## hexagonal Pt2B (space group P63/mmc, #194), Co(Pt), on 1 of 16 sublattice sites
rVV10 results
remark: doubtful
net spin moment of the cell: 1.37 μB

## tetragonal AlGaIn2Te4 (space group I-42m, #121), (100) facet, thickness t = 4.1 Å
r²SCAN results
electron affinity: 4.6 eV

## monoclinic AgBS2 (space group C2/c, #15), (001) facet, thickness t = 11.6 Å
LAK results
remark: doubtful: it includes the strain energy of another functional's geometry
surface energy: 0.3 J/m²

## tetragonal Be2SSe (space group P-4m2, #115), As(S), on 1 of 16 sublattice sites
r²SCAN results
substitution energy: 3.3 eV

## orthorhombic Sn2CuAu2Ni (space group Immm, #71), (100) facet, thickness t = 7.9 Å
SCAN+rVV10 results
remark: doubtful
density of states within about 0.2 eV of the Fermi level: 0.387 states/eV per atom

## orthorhombic Cu2Sr3O5 (space group Immm, #71)
vdW-DF-cx results
remark: doubtful: it includes the strain energy of another functional's geometry
formation energy: -2.2 eV per atom

## LaCoO3 (space group Pnma), (100) surface, 8.0 Å film
HSE results
ionization energy: 6.6 eV

## tetragonal Ga2CuPtY (space group P4/nmm, #129)
GGA-PBEsol results
remark: doubtful: it relaxed to a cell whose proportions differ from the given one's by over 8%
density of states within about 0.4 eV of the Fermi level: 0.515 states/eV per atom

## tetragonal W5Ta4 (space group I4/mmm, #139), vanadium substituting for tungsten (next to 8 W), on 1 of 15 sublattice sites
r²SCAN+SOC results
density of states within about 0.4 eV of the Fermi level: 0.736 states/eV per atom

## monoclinic W2FeLiO8 (space group C2/c, #15), neutral Va(W), calculated in a cell of 48 atoms
r²SCAN results
remark: not the ground state
net spin moment of the cell: 14 μB
largest spin moment on one atom: 3.173 μB

## BeP2 (space group P21/c), (001) surface, 10.3 Å film
HSEsol results
remark: doubtful: it includes the strain energy of another functional's geometry
surface energy: 1.3 J/m²

## triclinic Sn3CdPb2S6 (space group P-1, #2), neutral Sn(i), pure-element reservoirs, 36-atom supercell
rVV10 results
remark: doubtful: it includes the strain energy of another functional's geometry
formation energy: 3.9 eV